First-principles data

DFT (r2SCAN) gives Pt4DyP3 [P4/mmm] (remark: 4f moments left out) a magnetic moment per atom of 0.00 μB per atom.
DFT (r2SCAN) gives a neutral Pt-site vacancy in AlPt2Ac [Pnma] a net moment change per monovacancy (ΔM_vac) of 0.00 Bohr magnetons.
DFT (PBEsol) predicts that layered perovskite Sr2RuO4 [I4/mmm] has a weighted surface energy γ̄ (Wulff shape) of 0.979 J/m^2, a percentage area of the main crystallographic form in the equilibrium habit of 53 %, an equilibrium crystal shape (ECS) flatness of 1.32, a particle elongation (Gibbs–Wulff construction) of 1, a Wulff crystal sphericity of 0.88 and an energy of formation for a particle 5 nanometres in size of -2.083 eV atom⁻¹.
hybrid DFT (HSE06) predicts that Ti2Ca5N6 [C2/c] has a calculated energy gap of 2.80 eV.
r2SCAN+rVV10 gives Ta3GeN [Cmcm] a particle elongation (Gibbs–Wulff construction) of 1.4, an equilibrium crystal shape (ECS) flatness of 1.046, a percentage area of the main crystallographic form in the equilibrium habit of 63 %, a weighted surface energy γ̄ (Wulff shape) of 1.96 J/m^2, an energy of formation for a particle 5 nanometres in size of -0.513 eV atom⁻¹ and a Wulff crystal sphericity of 0.88.
DFT (r2SCAN) gives NbGa26As27 [F-43m] a calculated energy gap of 0.60 eV.
r2SCAN+rVV10 predicts that Ga2TeSe [R3m] has a crystal density of 5.21 g/cm3, a decomposition energy ΔEd (compound minus competing phases) of 33 meV per atom and a cohesive energy (E_coh) of 3.32 eV atom⁻¹.
DFT (r2SCAN) predicts that AlHf3 [P6_3/mmc] has a crystal density of 11.57 g/cm3, a decomposition energy ΔEd (compound minus competing phases) of 18 meV per atom, a cohesive energy (E_coh) of 5.97 eV atom⁻¹ and a Fermi-level density of states of 0.53 per eV per atom.
DFT (r2SCAN) predicts that the (103) surface of T′-La2PdO4 [I4/mmm] has a surface energy γ of 1.03 J/m^2.
DFT (r2SCAN) gives Ni6NaGe4 [P-6m2] (remark: −2.26 eV on another face) an energy of adsorption of CO (r²SCAN meta-GGA) of -1.94 eV.
DFT (PBEsol) gives YRu3Si2 [P6/mmm] a magnetic moment per atom of 0.00 μB per atom.
DFT (r2SCAN) gives Ru2CeCP [Cmcm] a ΔHf of -0.74 eV atom⁻¹.
DFT (r2SCAN) gives the (001) surface of Zr2Ru5SiB2 [P4/mbm] a surface energy γ of 3.01 J/m^2.
DFT (r2SCAN) gives the (331) surface of Pb [Fm-3m] a workfunction of 3.81 eV. In the lab, Pb (fcc, Fm-3m) shows a work function of 4.25 eV (photoelectric emission).
DFT (r2SCAN) predicts that interstitial Ga in Hf2Al4C5 [R-3m] has a total magnetic moment of the cell with one extra Ga atom relative to the pristine cell of 0.00 Bohr magnetons.
r2SCAN+rVV10 predicts that Al3Y5C4 [P4/mbm] has a crystal density of 4.59 g/cm3, a decomposition energy ΔEd (compound minus competing phases) of 4 meV per atom, a cohesive energy (E_coh) of 5.86 eV atom⁻¹ and a Fermi-level density of states of 0.35 per eV per atom.
DFT (r2SCAN) gives the (111) surface of Hf3Si2 [P4/mbm] a surface energy γ of 2.22 J/m^2.
r2SCAN+rVV10 gives NiHg2K2Br8 [C2/m] a shear modulus of 8 GPa and a tensile modulus of 21 GPa.
hybrid DFT (HSE06) predicts that Y2FeCrO6 [P21/c] has a calculated smallest direct band-gap energy Eg,dir of 3.08 eV.
DFT (r2SCAN) gives a neutral N-site vacancy in Zr4ScN5 [C2/m] a net moment change per monovacancy (ΔM_vac) of 0.00 Bohr magnetons.
DFT (r2SCAN) predicts that MoTa12Bi3O36 [P1] has a shear modulus of 74 GPa and a tensile modulus of 176 GPa.
BEEF-vdW, on RPBE's structures predicts that the (110) face of Heusler TiCo2Si has an E_ads(H) from BEEF-vdW of -0.64 eV, an E_ads(S) from BEEF-vdW of -2.82 eV and an E_ads(H) − E_ads(S) (BEEF-vdW) of 2.18 eV.
DFT (r2SCAN) predicts that BeHg3Se4 [I-42m] has a ΔHf of -0.40 eV atom⁻¹.
DFT (r2SCAN) gives interstitial F in Nb5N6 [P6_3/mcm] a F binding energy (one added atom) of 0.14 eV, a volume change on inserting one F atom of 8.0 Å^3 and a total magnetic moment of the cell with one extra F atom relative to the pristine cell of 0.00 Bohr magnetons.